Simulation summary

When Li2RuO3 (Immm) is calculated with PBEsol+DMFT, the max. long-lived d moment (PM state) is 1.101 μB, the maximum equal-time d-shell moment is 1.836 μB and the m*/m_band is 2.377.
When TiSn2S6 (R-3) is calculated with PBEsol+DMFT, the max. long-lived d moment (PM state) is 0.000 μB and the maximum equal-time d-shell moment is 1.384 μB.
We ran PBEsol+DMFT on VCo4Al3 (P4/mmm) and found that its max. long-lived d moment (PM state) is 0.476 μB, its maximum equal-time d-shell moment is 1.909 μB and its m*/m_band is 1.628.
We ran PBEsol+DMFT on cubic CaMnO3 (remark: not the ground state) and found that its max. long-lived d moment (PM state) is 2.871 μB and its maximum equal-time d-shell moment is 3.083 μB.
When CrGaB2O6 (R-3) is calculated with PBEsol+DMFT, the max. long-lived d moment (PM state) is 2.966 μB and the maximum equal-time d-shell moment is 3.095 μB.
We ran PBEsol+DMFT on CaAg2CuF8 (I-4) (on the lattice of BaAg2CuF8) and found that its max. long-lived d moment (PM state) is 0.970 μB and its maximum equal-time d-shell moment is 0.986 μB.
We ran PBEsol+DMFT on Fe3Pt (P2/m) and found that its max. long-lived d moment (PM state) is 2.293 μB and its maximum equal-time d-shell moment is 2.629 μB.
When Fe3In4 (C2/m) (at 8 gigapascals) is calculated with PBEsol+DMFT, the max. long-lived d moment (PM state) is 1.384 μB, the maximum equal-time d-shell moment is 2.126 μB and the m*/m_band is 3.368.
When Co4IrRhSi2 (P-4m2) is calculated with PBEsol+DMFT, the max. long-lived d moment (PM state) is 1.483 μB, the maximum equal-time d-shell moment is 1.805 μB and the m*/m_band is 3.953.
We ran PBEsol+DMFT on Ru5Ir2Si2Ge2 (P3m1) and found that its max. long-lived d moment (PM state) is 0.639 μB, its maximum equal-time d-shell moment is 1.659 μB and its m*/m_band is 1.328.
When VSnSe2Te2 (P2/m) is calculated with PBEsol+DMFT (remark: not the ground state), the max. long-lived d moment (PM state) is 1.181 μB, the maximum equal-time d-shell moment is 2.124 μB and the m*/m_band is 1.802.
We ran PBEsol+DMFT on MnAu9Cu2 (P4/mmm) (at 10 gigapascals) and found that its max. long-lived d moment (PM state) is 3.972 μB and its maximum equal-time d-shell moment is 4.049 μB.
We ran PBEsol+DMFT on CrNi7 (P4/mmm) and found that its max. long-lived d moment (PM state) is 1.204 μB, its maximum equal-time d-shell moment is 2.409 μB and its m*/m_band is 1.933.
We ran PBEsol+DMFT on Mn2B2Ge (Cmmm) and found that its max. long-lived d moment (PM state) is 0.743 μB, its maximum equal-time d-shell moment is 1.988 μB and its m*/m_band is 1.976.
When MnZn6Ga6 (C2/m) is calculated with PBEsol+DMFT, the max. long-lived d moment (PM state) is 2.406 μB and the maximum equal-time d-shell moment is 2.861 μB.
We ran PBEsol+DMFT on FePtNi14 (Amm2) and found that its max. long-lived d moment (PM state) is 2.588 μB and its maximum equal-time d-shell moment is 2.812 μB.